Relaxed structures from a DFT study of these cases:
- a 2-atom Fe cluster on Ti(0001)
- a single Fe adatom on Ti(0001)
- a 3-atom Fe cluster on Ti(0001)
- a 4-atom Fe cluster on Ti(0001)
- a 5-atom Fe cluster on Ti(0001)
- a 6-atom Fe cluster on Ti(0001)

They can include metastable forms and reference structures, such as a clean host or a free molecule. Learned potentials proposed many of the starting structures, and made any amorphous part.

A slab (Fe5Ti64, net moment 19.8 μB), relaxed in r2SCAN+rVV10 with the first 32 atoms held:
69
Lattice="11.712 0 0 5.856 10.1429 0 0 0 25.4" pbc="T T F"
Ti 0 0 2
Ti 2.928 0 2
Ti 5.856 0 2
Ti 8.784 0 2
Ti 1.464 2.535 2
Ti 4.392 2.535 2
Ti 7.32 2.535 2
Ti 10.248 2.535 2
Ti 2.928 5.072 2
Ti 5.856 5.072 2
Ti 8.784 5.072 2
Ti 11.712 5.072 2
Ti 4.392 7.607 2
Ti 7.32 7.607 2
Ti 10.248 7.607 2
Ti 13.176 7.607 2
Ti 2.928 1.691 4.313
Ti 5.856 1.691 4.313
Ti 8.784 1.691 4.313
Ti 11.712 1.691 4.313
Ti 4.392 4.226 4.313
Ti 7.32 4.226 4.313
Ti 10.248 4.226 4.313
Ti 13.176 4.226 4.313
Ti 5.856 6.762 4.313
Ti 8.784 6.762 4.313
Ti 11.712 6.762 4.313
Ti 14.64 6.762 4.313
Ti 7.32 9.297 4.313
Ti 10.248 9.297 4.313
Ti 13.176 9.297 4.313
Ti 16.104 9.297 4.313
Ti 11.762 5.001 6.639
Ti 10.184 7.536 6.609
Ti 5.939 0.003 6.689
Ti 2.853 0.09 6.673
Ti 10.214 2.433 6.748
Ti 4.456 7.601 6.746
Ti 13.191 7.694 6.672
Ti 4.397 2.521 6.756
Ti 7.365 2.589 6.797
Ti 13.152 2.601 6.846
Ti 14.574 5.047 6.797
Ti 5.833 5.075 6.815
Ti 8.754 5.139 6.761
Ti 5.867 10.117 6.821
Ti 7.41 7.643 6.862
Ti 14.581 10.091 6.859
Ti 11.717 6.715 8.734
Ti 10.203 9.274 8.688
Ti 10.243 4.169 8.805
Ti 14.656 6.817 8.871
Ti 8.75 1.638 9.029
Ti 2.952 1.716 8.997
Ti 5.864 1.655 8.953
Ti 11.701 1.692 9.012
Ti 4.365 4.222 9.002
Ti 7.348 4.262 9.014
Ti 5.915 6.794 8.997
Ti 16.089 9.271 8.997
Ti 7.434 9.352 9.074
Ti 13.109 4.357 9.16
Ti 8.923 6.704 9.178
Ti 12.987 9.198 9.242
Fe 4.438 0.376 10.645
Fe 10.893 8.002 10.775
Fe 10.916 5.578 10.859
Fe 12.998 6.789 10.895
Fe 11.5 6.921 12.759

A slab (Fe5Ti64, net moment 18.5 μB), relaxed in RPBE with the first 32 atoms held:
69
Lattice="11.8676 0 0 5.9338 10.2777 0 0 0 25.7376" pbc="T T F"
Ti 0 0 2.027
Ti 2.967 0 2.027
Ti 5.934 0 2.027
Ti 8.9 0 2.027
Ti 1.483 2.569 2.027
Ti 4.451 2.569 2.027
Ti 7.418 2.569 2.027
Ti 10.384 2.569 2.027
Ti 2.967 5.139 2.027
Ti 5.934 5.139 2.027
Ti 8.9 5.139 2.027
Ti 11.867 5.139 2.027
Ti 4.451 7.708 2.027
Ti 7.418 7.708 2.027
Ti 10.384 7.708 2.027
Ti 13.351 7.708 2.027
Ti 2.967 1.713 4.37
Ti 5.934 1.713 4.37
Ti 8.9 1.713 4.37
Ti 11.867 1.713 4.37
Ti 4.451 4.282 4.37
Ti 7.418 4.282 4.37
Ti 10.384 4.282 4.37
Ti 13.351 4.282 4.37
Ti 5.934 6.852 4.37
Ti 8.9 6.852 4.37
Ti 11.867 6.852 4.37
Ti 14.835 6.852 4.37
Ti 7.418 9.421 4.37
Ti 10.384 9.421 4.37
Ti 13.351 9.421 4.37
Ti 16.318 9.421 4.37
Ti 2.853 0.102 6.724
Ti 11.956 5.085 6.704
Ti 10.325 7.607 6.657
Ti 13.348 7.81 6.726
Ti 11.964 10.276 6.715
Ti 10.365 2.462 6.796
Ti 4.429 2.553 6.811
Ti 7.487 2.63 6.84
Ti 14.791 5.097 6.831
Ti 8.844 5.214 6.814
Ti 4.521 7.728 6.801
Ti 13.332 2.63 6.912
Ti 5.91 5.116 6.871
Ti 7.519 7.757 6.904
Ti 14.767 10.22 6.925
Ti 5.926 10.258 6.856
Ti 10.319 9.443 8.741
Ti 10.383 4.245 8.863
Ti 11.873 6.82 8.891
Ti 14.857 6.887 8.909
Ti 5.949 1.679 8.97
Ti 5.983 6.863 9.041
Ti 3.025 1.708 9.11
Ti 8.899 1.676 9.083
Ti 11.853 1.701 9.074
Ti 4.423 4.277 9.073
Ti 7.455 4.321 9.086
Ti 16.303 9.402 9.073
Ti 7.466 9.476 9.1
Ti 13.317 4.399 9.219
Ti 9.024 6.802 9.251
Ti 13.123 9.343 9.361
Fe 4.785 0.426 10.641
Fe 11.016 8.208 10.692
Fe 11.063 5.635 10.859
Fe 13.276 6.829 10.858
Fe 11.707 7.102 12.592

A slab (Fe6Ti64, net moment 16 μB), relaxed in PBEsol with the first 32 atoms held:
70
Lattice="11.6044 0 0 5.8022 10.0497 0 0 0 25.1666" pbc="T T F"
Ti 0 0 1.982
Ti 2.901 0 1.982
Ti 5.802 0 1.982
Ti 8.703 0 1.982
Ti 1.45 2.512 1.982
Ti 4.352 2.512 1.982
Ti 7.253 2.512 1.982
Ti 10.154 2.512 1.982
Ti 2.901 5.025 1.982
Ti 5.802 5.025 1.982
Ti 8.703 5.025 1.982
Ti 11.604 5.025 1.982
Ti 4.352 7.537 1.982
Ti 7.253 7.537 1.982
Ti 10.154 7.537 1.982
Ti 13.055 7.537 1.982
Ti 2.901 1.675 4.273
Ti 5.802 1.675 4.273
Ti 8.703 1.675 4.273
Ti 11.604 1.675 4.273
Ti 4.352 4.187 4.273
Ti 7.253 4.187 4.273
Ti 10.154 4.187 4.273
Ti 13.055 4.187 4.273
Ti 5.802 6.7 4.273
Ti 8.703 6.7 4.273
Ti 11.604 6.7 4.273
Ti 14.506 6.7 4.273
Ti 7.253 9.212 4.273
Ti 10.154 9.212 4.273
Ti 13.055 9.212 4.273
Ti 15.956 9.212 4.273
Ti 8.674 0.121 6.535
Ti 10.07 2.492 6.514
Ti 13.098 2.598 6.513
Ti 15.873 7.425 6.523
Ti 5.937 9.986 6.492
Ti 5.708 0.013 6.559
Ti 4.363 2.568 6.633
Ti 7.37 2.564 6.693
Ti 5.817 4.915 6.674
Ti 11.649 4.983 6.656
Ti 8.61 5.136 6.71
Ti 13.12 7.456 6.683
Ti 7.284 7.614 6.671
Ti 8.702 9.972 6.72
Ti 14.498 5.028 6.803
Ti 10.245 7.542 6.792
Ti 15.954 9.174 8.538
Ti 11.559 1.678 8.557
Ti 10.1 4.165 8.724
Ti 5.82 6.724 8.71
Ti 12.993 9.218 8.695
Ti 2.852 1.677 8.752
Ti 5.894 1.669 8.753
Ti 4.377 4.188 8.933
Ti 7.255 4.154 8.949
Ti 11.66 6.582 8.916
Ti 8.673 6.821 8.916
Ti 12.97 4.053 8.983
Ti 14.618 6.788 9.019
Ti 10.239 9.296 8.959
Ti 7.153 9.286 9.125
Ti 8.746 1.553 9.233
Fe 11.068 3.01 10.343
Fe 6.935 0.544 10.406
Fe 5.308 8.154 10.423
Fe 1.375 1.522 10.463
Fe 14.688 9.204 10.493
Fe 10.884 0.443 10.596

A slab (Fe6Ti64, net moment 17.3 μB), relaxed in PBEsol with the first 32 atoms held:
70
Lattice="11.6044 0 0 5.8022 10.0497 0 0 0 25.1666" pbc="T T F"
Ti 0 0 1.982
Ti 2.901 0 1.982
Ti 5.802 0 1.982
Ti 8.703 0 1.982
Ti 1.45 2.512 1.982
Ti 4.352 2.512 1.982
Ti 7.253 2.512 1.982
Ti 10.154 2.512 1.982
Ti 2.901 5.025 1.982
Ti 5.802 5.025 1.982
Ti 8.703 5.025 1.982
Ti 11.604 5.025 1.982
Ti 4.352 7.537 1.982
Ti 7.253 7.537 1.982
Ti 10.154 7.537 1.982
Ti 13.055 7.537 1.982
Ti 2.901 1.675 4.273
Ti 5.802 1.675 4.273
Ti 8.703 1.675 4.273
Ti 11.604 1.675 4.273
Ti 4.352 4.187 4.273
Ti 7.253 4.187 4.273
Ti 10.154 4.187 4.273
Ti 13.055 4.187 4.273
Ti 5.802 6.7 4.273
Ti 8.703 6.7 4.273
Ti 11.604 6.7 4.273
Ti 14.506 6.7 4.273
Ti 7.253 9.212 4.273
Ti 10.154 9.212 4.273
Ti 13.055 9.212 4.273
Ti 15.956 9.212 4.273
Ti 5.797 0.011 6.52
Ti 8.668 0.065 6.546
Ti 11.677 5.021 6.546
Ti 10.14 7.525 6.52
Ti 13.066 7.532 6.519
Ti 8.662 9.987 6.545
Ti 4.417 2.53 6.597
Ti 8.651 5.072 6.596
Ti 4.333 7.471 6.596
Ti 0.14 0.052 6.689
Ti 10.126 2.363 6.689
Ti 12.937 2.609 6.688
Ti 7.346 2.539 6.783
Ti 2.878 4.926 6.784
Ti 5.796 5.024 6.767
Ti 7.178 7.603 6.781
Ti 2.911 1.691 8.663
Ti 10.131 4.19 8.664
Ti 15.963 9.192 8.665
Ti 11.557 6.65 8.755
Ti 13.12 9.197 8.756
Ti 10.131 9.275 8.756
Ti 5.759 1.645 8.889
Ti 11.602 1.675 8.947
Ti 4.369 4.056 8.926
Ti 7.35 4.268 8.922
Ti 5.679 6.745 8.924
Ti 8.745 6.676 8.889
Ti 14.5 6.748 8.888
Ti 8.719 1.508 8.994
Ti 12.9 4.255 8.994
Ti 7.386 9.308 8.99
Fe 4.141 0.858 10.346
Fe 10.238 5.671 10.347
Fe 14.625 8.541 10.347
Fe 12.577 7.401 10.681
Fe 10.272 8.014 10.683
Fe 11.955 9.702 10.683

A slab (Fe6Ti64, net moment 17.7 μB), relaxed in PBEsol with the first 32 atoms held:
70
Lattice="11.6044 0 0 5.8022 10.0497 0 0 0 25.1666" pbc="T T F"
Ti 0 0 1.982
Ti 2.901 0 1.982
Ti 5.802 0 1.982
Ti 8.703 0 1.982
Ti 1.45 2.512 1.982
Ti 4.352 2.512 1.982
Ti 7.253 2.512 1.982
Ti 10.154 2.512 1.982
Ti 2.901 5.025 1.982
Ti 5.802 5.025 1.982
Ti 8.703 5.025 1.982
Ti 11.604 5.025 1.982
Ti 4.352 7.537 1.982
Ti 7.253 7.537 1.982
Ti 10.154 7.537 1.982
Ti 13.055 7.537 1.982
Ti 2.901 1.675 4.273
Ti 5.802 1.675 4.273
Ti 8.703 1.675 4.273
Ti 11.604 1.675 4.273
Ti 4.352 4.187 4.273
Ti 7.253 4.187 4.273
Ti 10.154 4.187 4.273
Ti 13.055 4.187 4.273
Ti 5.802 6.7 4.273
Ti 8.703 6.7 4.273
Ti 11.604 6.7 4.273
Ti 14.506 6.7 4.273
Ti 7.253 9.212 4.273
Ti 10.154 9.212 4.273
Ti 13.055 9.212 4.273
Ti 15.956 9.212 4.273
Ti 8.633 4.992 6.506
Ti 11.683 5.063 6.536
Ti 10.168 7.488 6.504
Ti 2.836 0.02 6.627
Ti 5.886 0.051 6.599
Ti 10.185 2.407 6.627
Ti 2.946 4.924 6.603
Ti 7.178 7.649 6.598
Ti 12.944 7.554 6.555
Ti 11.627 0.061 6.705
Ti 7.282 2.539 6.746
Ti 13.021 2.544 6.672
Ti 5.829 5.088 6.744
Ti 4.394 7.582 6.657
Ti 14.494 9.985 6.705
Ti 4.43 2.465 6.783
Ti 8.608 6.708 8.632
Ti 14.458 6.691 8.646
Ti 10.131 4.172 8.661
Ti 10.184 9.244 8.694
Ti 5.899 1.536 8.948
Ti 8.746 1.643 8.889
Ti 2.888 1.69 8.873
Ti 11.655 1.77 8.935
Ti 4.363 4.227 8.878
Ti 7.294 4.204 8.909
Ti 13.059 4.311 8.9
Ti 5.829 6.751 8.92
Ti 13.052 9.074 8.906
Ti 7.301 9.231 8.903
Ti 16.014 9.237 8.872
Ti 11.409 6.688 9.027
Fe 9.344 5.461 10.376
Fe 13.165 6.547 10.483
Fe 9.342 7.952 10.522
Fe 11.582 4.393 10.612
Fe 11.565 8.718 10.612
Fe 11.084 6.519 11.527

A slab (Fe6Ti64, net moment 17.7 μB), relaxed in PBEsol with the first 32 atoms held:
70
Lattice="11.6044 0 0 5.8022 10.0497 0 0 0 25.1666" pbc="T T F"
Ti 0 0 1.982
Ti 2.901 0 1.982
Ti 5.802 0 1.982
Ti 8.703 0 1.982
Ti 1.45 2.512 1.982
Ti 4.352 2.512 1.982
Ti 7.253 2.512 1.982
Ti 10.154 2.512 1.982
Ti 2.901 5.025 1.982
Ti 5.802 5.025 1.982
Ti 8.703 5.025 1.982
Ti 11.604 5.025 1.982
Ti 4.352 7.537 1.982
Ti 7.253 7.537 1.982
Ti 10.154 7.537 1.982
Ti 13.055 7.537 1.982
Ti 2.901 1.675 4.273
Ti 5.802 1.675 4.273
Ti 8.703 1.675 4.273
Ti 11.604 1.675 4.273
Ti 4.352 4.187 4.273
Ti 7.253 4.187 4.273
Ti 10.154 4.187 4.273
Ti 13.055 4.187 4.273
Ti 5.802 6.7 4.273
Ti 8.703 6.7 4.273
Ti 11.604 6.7 4.273
Ti 14.506 6.7 4.273
Ti 7.253 9.212 4.273
Ti 10.154 9.212 4.273
Ti 13.055 9.212 4.273
Ti 15.956 9.212 4.273
Ti 11.598 4.941 6.538
Ti 14.457 5.035 6.502
Ti 13.056 7.613 6.507
Ti 4.356 2.419 6.596
Ti 10.044 2.526 6.604
Ti 1.514 2.602 6.551
Ti 5.849 5.075 6.627
Ti 4.486 7.55 6.597
Ti 10.046 7.563 6.63
Ti 2.847 0.036 6.705
Ti 8.748 5.039 6.674
Ti 7.293 7.489 6.707
Ti 5.818 9.991 6.662
Ti 11.605 10.014 6.747
Ti 14.546 9.993 6.745
Ti 7.17 2.47 6.782
Ti 11.619 1.721 8.647
Ti 14.56 6.776 8.627
Ti 4.365 4.145 8.695
Ti 11.599 6.727 8.666
Ti 8.731 1.645 8.875
Ti 2.782 1.743 8.896
Ti 5.631 1.66 8.946
Ti 10.26 4.124 8.902
Ti 7.269 4.193 8.872
Ti 5.791 6.648 8.904
Ti 8.757 6.611 8.937
Ti 7.243 9.147 8.877
Ti 10.1 9.19 8.893
Ti 13.046 9.165 8.906
Ti 15.982 9.161 8.924
Ti 13.144 4.365 9.022
Fe 13.125 6.762 10.381
Fe 12.162 2.907 10.48
Fe 3.669 5.519 10.515
Fe 3.218 3.2 10.616
Fe 11.08 5.353 10.616
Fe 13.158 4.729 11.529

A slab (Fe6Ti64, net moment 21.9 μB), relaxed in r2SCAN+rVV10 with the first 32 atoms held:
70
Lattice="11.712 0 0 5.856 10.1429 0 0 0 25.4" pbc="T T F"
Ti 0 0 2
Ti 2.928 0 2
Ti 5.856 0 2
Ti 8.784 0 2
Ti 1.464 2.535 2
Ti 4.392 2.535 2
Ti 7.32 2.535 2
Ti 10.248 2.535 2
Ti 2.928 5.072 2
Ti 5.856 5.072 2
Ti 8.784 5.072 2
Ti 11.712 5.072 2
Ti 4.392 7.607 2
Ti 7.32 7.607 2
Ti 10.248 7.607 2
Ti 13.176 7.607 2
Ti 2.928 1.691 4.313
Ti 5.856 1.691 4.313
Ti 8.784 1.691 4.313
Ti 11.712 1.691 4.313
Ti 4.392 4.226 4.313
Ti 7.32 4.226 4.313
Ti 10.248 4.226 4.313
Ti 13.176 4.226 4.313
Ti 5.856 6.762 4.313
Ti 8.784 6.762 4.313
Ti 11.712 6.762 4.313
Ti 14.64 6.762 4.313
Ti 7.32 9.297 4.313
Ti 10.248 9.297 4.313
Ti 13.176 9.297 4.313
Ti 16.104 9.297 4.313
Ti 16.039 7.525 6.649
Ti 5.95 10.087 6.637
Ti 5.781 0.009 6.673
Ti 8.776 0.096 6.666
Ti 10.175 2.506 6.683
Ti 4.391 2.566 6.71
Ti 13.188 2.598 6.661
Ti 7.435 2.544 6.792
Ti 5.878 4.96 6.771
Ti 11.752 5.05 6.774
Ti 8.71 5.162 6.784
Ti 13.236 7.548 6.76
Ti 7.347 7.681 6.766
Ti 8.756 10.088 6.821
Ti 14.633 5.072 6.891
Ti 10.319 7.606 6.878
Ti 16.096 9.252 8.742
Ti 11.698 1.669 8.771
Ti 5.873 6.729 8.812
Ti 13.116 9.293 8.814
Ti 2.921 1.725 8.878
Ti 5.882 1.723 8.852
Ti 10.187 4.245 8.851
Ti 4.402 4.217 9.041
Ti 8.763 6.849 9.035
Ti 13.106 4.133 9.127
Ti 7.36 4.167 9.052
Ti 11.776 6.717 9.061
Ti 10.3 9.373 9.082
Ti 14.703 6.806 9.156
Ti 8.836 1.548 9.334
Ti 7.244 9.346 9.252
Fe 6.896 0.511 10.686
Fe 11.064 2.904 10.719
Fe 5.252 8.105 10.731
Fe 1.34 1.486 10.763
Fe 14.733 9.064 10.787
Fe 10.923 0.357 10.885

A slab (Fe6Ti64, net moment 21.2 μB), relaxed in RPBE with the first 32 atoms held:
70
Lattice="11.8676 0 0 5.9338 10.2777 0 0 0 25.7376" pbc="T T F"
Ti 0 0 2.027
Ti 2.967 0 2.027
Ti 5.934 0 2.027
Ti 8.9 0 2.027
Ti 1.483 2.569 2.027
Ti 4.451 2.569 2.027
Ti 7.418 2.569 2.027
Ti 10.384 2.569 2.027
Ti 2.967 5.139 2.027
Ti 5.934 5.139 2.027
Ti 8.9 5.139 2.027
Ti 11.867 5.139 2.027
Ti 4.451 7.708 2.027
Ti 7.418 7.708 2.027
Ti 10.384 7.708 2.027
Ti 13.351 7.708 2.027
Ti 2.967 1.713 4.37
Ti 5.934 1.713 4.37
Ti 8.9 1.713 4.37
Ti 11.867 1.713 4.37
Ti 4.451 4.282 4.37
Ti 7.418 4.282 4.37
Ti 10.384 4.282 4.37
Ti 13.351 4.282 4.37
Ti 5.934 6.852 4.37
Ti 8.9 6.852 4.37
Ti 11.867 6.852 4.37
Ti 14.835 6.852 4.37
Ti 7.418 9.421 4.37
Ti 10.384 9.421 4.37
Ti 13.351 9.421 4.37
Ti 16.318 9.421 4.37
Ti 5.849 -0.001 6.737
Ti 8.868 0.1 6.713
Ti 10.306 2.538 6.709
Ti 13.376 2.646 6.694
Ti 16.247 7.603 6.695
Ti 6.048 10.221 6.671
Ti 4.457 2.603 6.785
Ti 7.526 2.597 6.841
Ti 5.952 5.034 6.832
Ti 11.911 5.1 6.832
Ti 13.419 7.645 6.829
Ti 7.437 7.782 6.834
Ti 8.825 5.231 6.856
Ti 10.456 7.716 6.932
Ti 8.881 10.205 6.876
Ti 14.812 5.139 6.955
Ti 11.844 1.703 8.824
Ti 16.315 9.384 8.793
Ti 2.931 1.73 8.944
Ti 10.335 4.274 8.947
Ti 5.941 6.856 8.916
Ti 13.288 9.425 8.936
Ti 6.001 1.715 8.955
Ti 7.438 4.239 9.124
Ti 4.467 4.271 9.113
Ti 11.93 6.784 9.103
Ti 8.88 6.953 9.1
Ti 10.439 9.504 9.149
Ti 13.267 4.163 9.201
Ti 14.925 6.934 9.206
Ti 7.307 9.488 9.324
Ti 8.945 1.594 9.422
Fe 7.075 0.601 10.737
Fe 1.398 1.602 10.799
Fe 11.238 3.012 10.757
Fe 5.317 8.28 10.762
Fe 11.106 0.448 10.926
Fe 14.977 9.403 10.852

A slab (Fe6Ti64, net moment 23.6 μB), relaxed in r2SCAN+rVV10 with the first 32 atoms held:
70
Lattice="11.712 0 0 5.856 10.1429 0 0 0 25.4" pbc="T T F"
Ti 0 0 2
Ti 2.928 0 2
Ti 5.856 0 2
Ti 8.784 0 2
Ti 1.464 2.535 2
Ti 4.392 2.535 2
Ti 7.32 2.535 2
Ti 10.248 2.535 2
Ti 2.928 5.072 2
Ti 5.856 5.072 2
Ti 8.784 5.072 2
Ti 11.712 5.072 2
Ti 4.392 7.607 2
Ti 7.32 7.607 2
Ti 10.248 7.607 2
Ti 13.176 7.607 2
Ti 2.928 1.691 4.313
Ti 5.856 1.691 4.313
Ti 8.784 1.691 4.313
Ti 11.712 1.691 4.313
Ti 4.392 4.226 4.313
Ti 7.32 4.226 4.313
Ti 10.248 4.226 4.313
Ti 13.176 4.226 4.313
Ti 5.856 6.762 4.313
Ti 8.784 6.762 4.313
Ti 11.712 6.762 4.313
Ti 14.64 6.762 4.313
Ti 7.32 9.297 4.313
Ti 10.248 9.297 4.313
Ti 13.176 9.297 4.313
Ti 16.104 9.297 4.313
Ti 14.6 5.069 6.65
Ti 13.173 7.674 6.636
Ti 4.383 2.468 6.728
Ti 10.171 2.532 6.725
Ti 13.203 2.623 6.718
Ti 11.727 5.01 6.691
Ti 5.878 5.095 6.729
Ti 4.489 7.613 6.705
Ti 10.185 7.629 6.73
Ti 2.882 0.044 6.801
Ti 7.261 2.508 6.845
Ti 8.844 5.072 6.804
Ti 7.373 7.557 6.835
Ti 5.868 10.096 6.768
Ti 11.723 10.135 6.823
Ti 14.674 10.095 6.829
Ti 11.716 1.683 8.831
Ti 11.725 6.785 8.808
Ti 14.671 6.829 8.777
Ti 4.407 4.196 8.858
Ti 8.765 1.644 9.011
Ti 2.809 1.745 9.024
Ti 10.363 4.12 9.024
Ti 7.335 4.23 9.002
Ti 5.837 6.714 9.009
Ti 7.316 9.24 9.009
Ti 10.215 9.291 8.994
Ti 13.155 9.252 9.025
Ti 5.72 1.688 9.073
Ti 8.879 6.668 9.068
Ti 16.108 9.225 9.051
Ti 13.283 4.413 9.248
Fe 3.709 5.667 10.838
Fe 13.241 6.856 10.828
Fe 12.41 2.971 10.864
Fe 3.378 3.272 10.922
Fe 11.291 5.423 10.911
Fe 13.463 4.781 11.942

A slab (Fe6Ti64, net moment 22.1 μB), relaxed in RPBE with the first 32 atoms held:
70
Lattice="11.8676 0 0 5.9338 10.2777 0 0 0 25.7376" pbc="T T F"
Ti 0 0 2.027
Ti 2.967 0 2.027
Ti 5.934 0 2.027
Ti 8.9 0 2.027
Ti 1.483 2.569 2.027
Ti 4.451 2.569 2.027
Ti 7.418 2.569 2.027
Ti 10.384 2.569 2.027
Ti 2.967 5.139 2.027
Ti 5.934 5.139 2.027
Ti 8.9 5.139 2.027
Ti 11.867 5.139 2.027
Ti 4.451 7.708 2.027
Ti 7.418 7.708 2.027
Ti 10.384 7.708 2.027
Ti 13.351 7.708 2.027
Ti 2.967 1.713 4.37
Ti 5.934 1.713 4.37
Ti 8.9 1.713 4.37
Ti 11.867 1.713 4.37
Ti 4.451 4.282 4.37
Ti 7.418 4.282 4.37
Ti 10.384 4.282 4.37
Ti 13.351 4.282 4.37
Ti 5.934 6.852 4.37
Ti 8.9 6.852 4.37
Ti 11.867 6.852 4.37
Ti 14.835 6.852 4.37
Ti 7.418 9.421 4.37
Ti 10.384 9.421 4.37
Ti 13.351 9.421 4.37
Ti 16.318 9.421 4.37
Ti 13.387 2.658 6.746
Ti 11.876 5.078 6.727
Ti 14.797 5.137 6.694
Ti 13.345 7.773 6.683
Ti 4.452 2.505 6.765
Ti 10.298 2.578 6.774
Ti 8.952 5.15 6.84
Ti 5.962 5.174 6.792
Ti 4.554 7.718 6.76
Ti 10.304 7.733 6.786
Ti 5.944 10.225 6.812
Ti 2.92 0.035 6.856
Ti 7.352 2.533 6.905
Ti 7.454 7.66 6.872
Ti 14.865 10.23 6.877
Ti 11.869 10.264 6.886
Ti 11.875 1.723 8.885
Ti 4.458 4.252 8.949
Ti 11.86 6.879 8.906
Ti 14.875 6.93 8.876
Ti 5.795 1.711 9.13
Ti 8.898 1.675 9.063
Ti 2.861 1.783 9.09
Ti 10.498 4.204 9.115
Ti 7.442 4.285 9.058
Ti 5.909 6.806 9.086
Ti 8.97 6.77 9.123
Ti 7.405 9.367 9.067
Ti 10.344 9.411 9.074
Ti 13.341 9.382 9.084
Ti 16.333 9.375 9.099
Ti 13.437 4.465 9.296
Fe 13.386 6.979 10.776
Fe 12.5 2.988 10.862
Fe 3.736 5.664 10.877
Fe 3.329 3.257 10.956
Fe 11.329 5.516 10.957
Fe 13.51 4.875 11.92
